Simulation summary

DD-RSH-CAM, as a correction to r²SCAN predicts that the (10-1) facet of monoclinic HAs3O6 (space group P2_1/c) has an electron affinity χ calculated with DD-RSH-CAM of 1.28 eV and an ionisation energy of the most stable surface (DD-RSH-CAM) of 8.82 eV.